Computed values

| formula | symmetry | system | theory | remark | result |
|---|---|---|---|---|---|
| HfZrO4 | Pc | N on O's site next to Y on Zr's site, polar orthorhombic phase, Hf and Zr in alternate (001) planes, charge +1, at a 3-fold site of O, C1 symmetry | HSE06 at r2SCAN's lattice | - | bond length N-O (at the defect) 1.353 Å |
| near-interface Ge dangling bond with two Si and one Ge back-bonds at SiO2 on strain-relaxed Si0.5Ge0.5(001) | - | 0.6 Å deep in Si0.5Ge0.5, measured from interface 2 | TASK | one site in one model; one charge is only metastable; the same calculation in HSE06 failed its lab check on Si and SiC | transition level above valence band of Si0.5Ge0.5 (+1/0) -0.66 eV |
| Si2H6* → SiH3SiH2* + H* on Mo(321) precovered with 6.3 I/nm² | - | surface cell area 1.11 nm² | r2SCAN+rVV10//rev-vdW-DF2 | not checked against measurements; the layer rearranges into a higher form than its reference, and a lower one may exist; an adsorbate has partly split; an adsorbed state may be short-lived; it may split as it lands | reaction energy (each species adsorbed separately) -0.95 eV |
| tetragonal (P42/nmc) Hf0.5Zr0.5O2 co-doped with La on 6.25% and Gd on 6.25% of the cation sites, with compensating vacancies on 3.12% of the O sites | - | zero pressure, one Hf14Zr14La2Gd2O62 SQS | r2SCAN+rVV10 | this method missed its lab check | energy relative to the polar Pca21 phase -18.4 meV per formula unit |
| Co | Fm-3m | solute In on the (111) surface, unreconstructed, with the B step (close-packed, with a triangular microfacet), on the vicinal (332) surface with terraces 11.3 Å wide, one In per 7.3 Å of step, with In in place of a top-layer Co atom in the terrace's middle | RPBE on rescaled PBEsol geometries | - | magnetic moment of In 0.1 μB |
| amorphous GeS2 | - | reaction Ge-S + H2S → Ge-SH + H-S of one molecule with one Ge-S bond, at one 2.26 Å bond picked as typical, with the attacked Ge bonded to 4 S, and the leaving S to 2 Ge at an angle of 82° to the bond | r2SCAN on r2SCAN+rVV10 geometries | barely checked against measurements; a learned potential made the glass; probably about 0.2 eV too low, to judge by coupled cluster on molecules | transition-state energy (relative to the free gas and the empty glass) 1.55 eV; activation barrier (from the molecule's lowest state beside the bond) 0.48 eV |
| alpha-GaN | - | gallium-site silicon complexed with gallium-site iron, charge 0, C1 symmetry, local vibrational mode: the highest of 8, mainly a stretch of N-Si | r2SCAN meta-GGA | - | isotope shift of the harmonic wavenumber (³⁰Si in place of ²⁸Si at the defect's Si) -6.8 cm-1; isotope shift of the harmonic wavenumber (¹⁵N in place of ¹⁴N at an N 1.74 Å from the defect's Si) -18.4 cm-1 |
| (110) surface of GaAs with one OH group bonded to each outermost gallium and one hydrogen atom to each outermost arsenic | - | those unreacted O-H bonds that were held in place (2 per cell) around the step O-H* + SiMe3(NMe2) → O-SiMe3* + HNMe2, cell area 1.4 nm² | finite-field PBEsol | not checked against measurements; the product may have lower forms; each bond is taken as a local mode | summed infrared intensity of their stretches (after the step, field normal to the surface) 12 km/mol |